Calculations on Zn on Al's site near the interface of amorphous Al2O3 on amorphous InGaZn4O7 (2.1 Å into the amorphous Al2O3 from interface 1, at a site bonded to 4 O, Fermi level at the VBM of amorphous InGaZn4O7, against hcp Zn and fcc Al) with r2SCAN (remark: one site in one model; not checked against measurements) yield a formation energy (charge -1) of 5.46 eV.
Calculations on adsorbed cyclo-BBB on the (111) surface of rhodium with optB88-vdW//rev-vdW-DF2 (remark: the same calculation in rev-vdW-DF2 missed its lab check; some starts fell apart, so it may be short-lived) yield a formation energy (against BH3(g) and H2(g)) of -2.45 eV.
With r²SCAN+rVV10//rev-vdW-DF2, we obtain for SiBr₃/TiSi(210) (Si termination, lattice parameters b < c < a) (remark: the same calculation in rev-vdW-DF2 missed its lab check; some starts fell apart, so it may be short-lived) a formation energy (against HBr(g), SiH4(g) and H2(g)) of -4.21 eV.
With RPBE//rev-vdW-DF2, we obtain for Hf(HCl)(NH2)Cl3 adsorbed on Hf/N-terminated HfN(100) (remark: the same calculation in rev-vdW-DF2 missed its lab check; the program warned about an electronic state; some starts fell apart, so it may be short-lived) a formation energy (against Hf(s), HCl(g), NH3(g) and H2(g)) of -7.36 eV.
With rev-vdW-DF2, we obtain for CH₃CC on the Sc/Si-terminated ScSi(010) surface (c < a < b setting) (remark: this method missed its lab check) a formation energy (against CH4(g) and H2(g)) of 3.46 eV.
With HSE06, we obtain for H_i near the interface of Si₀.₅Ge₀.₅ pseudomorphically grown on Si(001) (6.8 Å into the Si from interface 1, bonded to 2 Si at charge +1, bonded to 1 Si at charge -1, Fermi level at the VBM of Si0.5Ge0.5, against H2 molecules) (remark: one site in one model; not checked against measurements) a formation energy (charge +1) of 1.39 eV, a formation energy (charge 0) of 1.79 eV and a formation energy (charge -1) of 1.91 eV.
With r²SCAN+rVV10//rev-vdW-DF2, we obtain for Al(C2H5)(acac) adsorbed on Al-terminated RuAl(100) (acac: acetylacetonate) (remark: the same calculation in rev-vdW-DF2 missed its lab check) a formation energy (against Al(s), CH4(g), H2O(g) and H2(g)) of 3.39 eV.
Calculations on MoF2 adsorbed on Mo(110) precovered with 6.2 I per nm² (1.12 nm² cell) with RPBE//rev-vdW-DF2 (remark: the same calculation in rev-vdW-DF2 missed its lab check on clean surfaces) yield a formation energy (against Mo(s), HF(g) and H2(g)) of 0.06 eV and a change in adsorption energy from the clean surface (positive if weaker) of 1.48 eV.
Calculations on adsorbed cyclo-C(CHCH)CHCHCHCHCH on the (101̄5) surface of ruthenium with optB88-vdW//rev-vdW-DF2 (remark: the same calculation in rev-vdW-DF2 missed its lab check) yield a formation energy (against CH4(g) and H2(g)) of 5.72 eV.
Calculations on substitutional F at the O site in a-InGaZnO with In:Ga:Zn = 3:1:1 (EF at CBM, vs. ½F₂ and ½O₂, original O-site coordination: 1 Zn (1.92 Å) + 2 In (2.06, 2.08 Å)) with DD-PBE0 (remark: a learned potential made the glass; not checked against measurements; one site in one model; the ion has left its site, so it's more like an interstitial near a neutral vacancy) yield a formation energy (charge -1) of -0.56 eV.
Calculations on CHNC adsorbed on Si-terminated IrSi(011) (axes b < a < c) with optB88-vdW//rev-vdW-DF2 (remark: the same calculation in rev-vdW-DF2 missed its lab check) yield a formation energy (against CH4(g), NH3(g) and H2(g)) of 3.73 eV.
Calculations on F at an interstitial site in amorphous In-Ga oxide (In:Ga = 1:2 at. ratio) (fluoride site in the -1 state, F bound to 2 Ga (1.87, 2.00 Å), EF at the CB edge, ref. ½F₂) with HSE06 (relaxed in HSE06) (remark: a learned potential made the glass; not checked against measurements; one site in one model) yield a formation energy (charge -1) of -2.63 eV.
Calculations on N on O's site in amorphous In-Ga-Zn oxide (In:Ga:Zn = 3:1:2) (at an O site originally bonded to Zn at 1.93 Å, Zn at 1.94 Å, In at 2.05 Å, Fermi level at the conduction band minimum, against ½N2 and ½O2) with HSE06 (remark: a learned potential made the glass; not checked against measurements, and a related check on crystals missed; a single hole may be bound too weakly; one site in one model) yield a formation energy (charge 0) of 4.61 eV.
With rev-vdW-DF2, we obtain for CCCCC adsorbed on Co/Si-terminated CoSi(100) (remark: this method missed its lab check) a formation energy (against CH4(g) and H2(g)) of 9.80 eV.
Calculations on CH₃CH(CH₃)NC(CH₃)NC(CH₃)₂O(ads) on Cu(111) with rev-vdW-DF2 (remark: this method missed its lab check) yield a formation energy (against CH4(g), NH3(g), H2O(g) and H2(g)) of 6.62 eV.
With RPBE//rev-vdW-DF2, we obtain for CH₃CH₂C(ads) on Ir(111) (remark: the same calculation in rev-vdW-DF2 missed its lab check) a formation energy (against CH4(g) and H2(g)) of 2.17 eV.
Calculations on CHNH adsorbed on Si-terminated tetragonal MoSi2(112) with r²SCAN+rVV10//rev-vdW-DF2 (remark: the same calculation in rev-vdW-DF2 missed its lab check) yield a formation energy (against CH4(g), NH3(g) and H2(g)) of 1.66 eV.
Calculations on CH₃CH₂CH/HfSi(210) (Si termination, lattice parameters b < c < a) with optB88-vdW//rev-vdW-DF2 (remark: the same calculation in rev-vdW-DF2 missed its lab check) yield a formation energy (against CH4(g) and H2(g)) of 1.52 eV.
Calculations on Rh(CH₂CHCH₂) on Si-terminated RhSi(011) in the MnP structure, indexed with b < a < c with r²SCAN+rVV10//rev-vdW-DF2 (remark: the same calculation in rev-vdW-DF2 missed its lab check) yield a formation energy (against Rh(s), CH4(g) and H2(g)) of 2.29 eV.
With r2SCAN, we obtain for one added water molecule (whole or as two hydroxyls) in amorphous In-Ga-Zn oxide (In:Ga:Zn = 2:1:2) (at a site beside a void where it rests at charge 0 as a whole molecule, with O bonded to Zn at 2.07 Å, Fermi level at the conduction band minimum, against water vapour) (remark: a learned potential made the glass; not checked against measurements, and a related check on crystals missed; without dispersion; one site in one model) a formation energy (charge 0) of -0.51 eV.
With RPBE//rev-vdW-DF2, we obtain for CH3N(C)CHCN(C)CH3 adsorbed on Co(0001) (remark: the same calculation in rev-vdW-DF2 missed its lab check) a formation energy (against CH4(g), NH3(g) and H2(g)) of 10.09 eV.
Calculations on ring-C6 adsorbed on Al/Co-terminated CoAl(110) (ring-C6: a ring of bare carbon atoms) with RPBE//rev-vdW-DF2 (remark: the same calculation in rev-vdW-DF2 missed its lab check) yield a formation energy (against CH4(g) and H2(g)) of 13.46 eV.
Calculations on an N vacancy near the interface of SiO₂ on Si₃N₄ (5.0 Å from interface 2 on the amorphous Si₃N₄ side, bonded to 3 Si atoms, EF at the valence-band top of amorphous Si₃N₄, relative to molecular N₂) with r2SCAN (remark: one site in one model; not checked against measurements) yield a formation energy (charge +1) of 2.27 eV, a formation energy (charge 0) of 3.52 eV and a formation energy (charge -1) of 3.83 eV.
With optB88-vdW//rev-vdW-DF2, we obtain for TiCpCl adsorbed on Si-terminated C54-TiSi2(111) (remark: the same calculation in rev-vdW-DF2 missed its lab check) a formation energy (against Ti(s), CH4(g), HCl(g) and H2(g)) of 2.14 eV.
With r²SCAN+rVV10//rev-vdW-DF2, we obtain for Cu(CH3CH(CH2)NC(CH3)NCH(CH3)CH3) adsorbed on Al-terminated θ-CuAl2(001) (remark: the same calculation in rev-vdW-DF2 missed its lab check) a formation energy (against Cu(s), CH4(g), NH3(g) and H2(g)) of 6.58 eV.
With HISS, we obtain for one Cl atom replacing one O atom in amorphous In-Zn oxide (In:Zn atomic ratio 1:1) (site: O, original coordination: 3 In (2.08, 2.12, 2.15 Å), Fermi level: CBM, reference states: ½Cl₂ and ½O₂) (remark: a learned potential made the glass; not checked against measurements; one site in one model; may include the glass's own relaxation) a formation energy (charge -1) of 2.41 eV.
With HSE06, we obtain for N on O's site in amorphous Ga-Zn oxide (Ga:Zn = 1:2) (at an O site originally bonded to Zn at 1.90 Å, Zn at 1.92 Å, Zn at 1.95 Å, Zn at 2.04 Å, Fermi level at the conduction band minimum, against ½N2 and ½O2) (remark: a learned potential made the glass; not checked against measurements, and a related check on crystals missed; a single hole may be bound too weakly; one site in one model) a formation energy (charge 0) of 4.83 eV.
Calculations on H_i point defect near the interface of a-Al₂O₃ on a-InGa₃Zn₂O₈ (0.6 Å from interface 1 in a-InGa₃Zn₂O₈, bonded to 1 O for q = +1 and to 1 Ga + 1 Zn for q = -1, EF at the VBM of a-InGa₃Zn₂O₈, relative to H₂ molecules) with r2SCAN (remark: one site in one model; not checked against measurements) yield a formation energy (charge +1) of -2.83 eV.
With HSE06, we obtain for H_O (one H on an O site) in amorphous In-Ga-Zn oxide with In:Ga:Zn = 1:1:4 (average for 3 sites, each surrounded by 1 In and 3 Zn, Fermi energy at the conduction band edge, chemical potentials set by ½O₂ and ½H₂) (remark: a learned potential made the glass; not checked against measurements) a formation energy (charge +1) of 3.06 eV.
Calculations on missing O atom near the interface of amorphous La₂O₃ with amorphous HfO₂ (3.5 Å from interface 2 on the amorphous La₂O₃ side, bonded to 4 La atoms, EF at the valence-band top of amorphous La₂O₃, relative to molecular O₂) with HISS (remark: one site in one model; a nearby site is lower; a lower state of another sort isn't counted; not converged with the cell's size; a lower structure may be missing; not checked against measurements) yield a formation energy (charge +2) of -2.00 eV.
Calculations on atomic H adsorbed on Si-terminated CoSi2(111) precovered with 6.3 I per nm² (1.12 nm² cell) with optB88-vdW//rev-vdW-DF2 (remark: the same calculation in rev-vdW-DF2 missed its lab check on clean surfaces; the layer rearranges into a lower form than its reference) yield a formation energy (against H2(g)) of -0.21 eV and a change in adsorption energy from the clean surface (positive if weaker) of 0.10 eV.
Calculations on V_O defect in amorphous In-Zn oxide, In/Zn = 2/1 (averaged across sites, EF at the CBM, relative to half the O₂ energy) with HISS (remark: a learned potential made the glass; not checked against measurements; some of its traps are shallow in r2SCAN, and may ionise in a larger cell) yield a formation energy (charge 0) of 3.54 eV.